DFT results

Compound  Symmetry  Theory  Energy of formation [eV/atom]
Ga₆N₅As  #8  PET-OMat-S (machine-learned potential)  -0.30